1. BaNb2O6 in C2/m, neutral Ba interstitial, 27-atom cell, from the pure elements: hybrid DFT (HSE06) (remark: doubtful: it includes the strain energy of another functional's geometry) defect formation enthalpy ΔHf 0.75 eV
2. Ga3Al2P2As3 in Cm, neutral P vacancy (site 2 of 2), 30-atom cell, from the pure elements: DFT-LDA (remark: doubtful: it includes the strain energy of another functional's geometry) defect formation enthalpy ΔHf 3.62 eV
3. LaScRhSi₂ in I4̄m2, #119, neutral rhodium-on-scandium antisite defect, pure-element reservoirs, 25-atom supercell: DFT (PBEsol) defect formation enthalpy ΔHf -0.45 eV
4. ScZr4Ni5Sn5 in R3m, neutral Zr-on-Sn antisite (site 3 of 5), 45-atom cell, from the pure elements: hybrid DFT (HSE06) (remark: doubtful: it includes the strain energy of another functional's geometry) defect formation enthalpy ΔHf 3.37 eV
5. PdNb₂S₂Se₄ in C2/m, #12, neutral sulfur-on-selenium antisite defect (next to 2 Nb and 1 Pd), pure-element reservoirs, 27-atom supercell: DFT (PBEsol) (remark: doubtful: it includes the strain energy of another functional's geometry) defect formation enthalpy ΔHf -0.29 eV
6. Y6RuI10 in P-1, neutral Y vacancy (site 2 of 3), 34-atom cell, from the pure elements: DFT (PBEsol) (remark: doubtful: the cell isn't fully relaxed) defect formation enthalpy ΔHf 2.10 eV
7. Zr₂FeSi₂ in C2/m, #12, neutral iron-on-silicon antisite defect (9-fold site), pure-element reservoirs, 30-atom supercell: DFT (PBEsol) defect formation enthalpy ΔHf 2.50 eV
8. TiV₄Cr in C2/m, #12, neutral interstitial carbon, pure-element reservoirs, 24-atom supercell: PET-OMat-S (machine-learned potential) (remark: doubtful) defect formation enthalpy ΔHf -1.35 eV
9. Lu2Si2O7 in P21/m, neutral O vacancy (site 1 of 5), 44-atom cell, from the pure elements: hybrid DFT (HSE06) defect formation enthalpy ΔHf 5.87 eV
10. SrZnSbF in P4/nmm, neutral F vacancy, 32-atom cell, from the pure elements: SevenNet-0+D3(BJ) (machine-learned potential) defect formation enthalpy ΔHf 5.39 eV
11. Ge₅Si₁₁ in Cm, #8, neutral vacancy on the silicon sublattice (site 3 of 11), supercell size: 32 atoms, chemical potential limit: Ge-rich: hybrid DFT (HSE06) (remark: doubtful: it includes the strain energy of another functional's geometry) defect formation enthalpy ΔHf 3.14 eV
12. Mg₂CdHg₄Te₇ in Cm, #8, neutral vacancy on the tellurium sublattice (site 7 of 7), pure-element reservoirs, 42-atom supercell: DFT (PBEsol) defect formation enthalpy ΔHf 3.03 eV
13. Ag2FeGeSe4 in Pmn21, neutral Ge interstitial, 32-atom cell, from the pure elements: DFT (PBEsol) defect formation enthalpy ΔHf 0.79 eV
14. K2NaTlI4 in P2/m, neutral O interstitial, 32-atom cell, from the pure elements: r²SCAN+D3(BJ)-ATM (remark: doubtful: it includes the strain energy of another functional's geometry) defect formation enthalpy ΔHf 0.40 eV
15. Pb₄Cd₃SeTe₆ in P1̄, #2, neutral tellurium-on-lead antisite defect (next to 1 Se and 5 Te), pure-element reservoirs, 28-atom supercell: hybrid DFT (HSE06) (remark: doubtful: it includes the strain energy of another functional's geometry) defect formation enthalpy ΔHf 1.37 eV
16. TaW₂CrN₄ in P1, #1, neutral vacancy on the tungsten sublattice (site 2 of 2), pure-element reservoirs, 32-atom supercell: AM05 (remark: doubtful: it includes the strain energy of another functional's geometry) defect formation enthalpy ΔHf -0.35 eV
17. GaAl2PSb2 in P1, neutral P-on-Sb antisite (site 2 of 4), 24-atom cell, from the pure elements: WC (remark: doubtful: it includes the strain energy of another functional's geometry) defect formation enthalpy ΔHf -0.73 eV
18. Nb₃Mo₅CN₇ in Pm, #6, neutral niobium-on-molybdenum antisite defect (site 2 of 5), pure-element reservoirs, 32-atom supercell: mBEEF (remark: doubtful: it includes the strain energy of another functional's geometry) defect formation enthalpy ΔHf -1.44 eV
19. Ge₈SSe₃Te₄ in Pm, #6, neutral sulfur-on-germanium antisite defect (site 4 of 8), pure-element reservoirs, 32-atom supercell: rVV10 defect formation enthalpy ΔHf 0.93 eV
20. WMo₃Se₃Te₅ in P1, #1, neutral vacancy on the tellurium sublattice (site 5 of 5), pure-element reservoirs, 24-atom supercell: rev-vdW-DF2 (remark: doubtful: it includes the strain energy of another functional's geometry) defect formation enthalpy ΔHf 2.42 eV
21. Zr₄Zn₃Al in P4/mmm, #123, neutral aluminum-on-zinc antisite defect (site 1 of 2), pure-element reservoirs, 32-atom supercell: hybrid DFT (HSE06) (remark: doubtful: it includes the strain energy of another functional's geometry) defect formation enthalpy ΔHf -0.43 eV
22. HgZn₂SeTe₂ in P1, #1, neutral vacancy on the selenium sublattice (site 1 of 2), pure-element reservoirs, 24-atom supercell: DFT (r2SCAN) defect formation enthalpy ΔHf 1.96 eV
23. Si₇CGe₆ in R3, #146, neutral interstitial oxygen, pure-element reservoirs, 28-atom supercell: SOGGA (remark: doubtful: it includes the strain energy of another functional's geometry) defect formation enthalpy ΔHf -2.17 eV
24. InBiO₄ in P2/c, #13, neutral indium-on-bismuth antisite defect, pure-element reservoirs, 24-atom supercell: DFT (r2SCAN) defect formation enthalpy ΔHf 1.16 eV